DFT results

Crystal, Symmetry, Method, E_f [eV atom⁻¹]
Ca₄Sb₃, No. 55, r2SCAN+rVV10, -1.21
CuPdSbS3, P212121, r2SCAN meta-GGA, -0.41
Na₂BaHgF₈, No. 10, r2SCAN meta-GGA, -2.44
C₁₆H₆Cl₁₄Si₂, No. 2, r2SCAN+rVV10, -0.36
TiNbSb, No. 139, r2SCAN meta-GGA, -0.47
V₈Mn₂Fe, No. 12, r2SCAN meta-GGA, -0.09
CsBiF₄, No. 63, r2SCAN meta-GGA, -2.73
KHIF, No. 8, r2SCAN+rVV10, -1.68
Rb₂Co₂PaO₆, No. 8, r2SCAN+U, -2.19
Sn₃AsSCl, No. 11, r2SCAN+rVV10, -0.45
Pt₂RhIn, No. 139, r2SCAN meta-GGA, -0.32
Fe₄Ni₁₅Pt, No. 123, r2SCAN meta-GGA, -0.11
C₁₅H₉I₂N, No. 2, r2SCAN+rVV10, 0.09
CaAu₂Zn₃, No. 12, r2SCAN meta-GGA, -0.42
FrScPo₂, No. 194, r2SCAN+rVV10, -1.18
Rb2GeAs2Se6, P-3, r2SCAN+rVV10, -0.59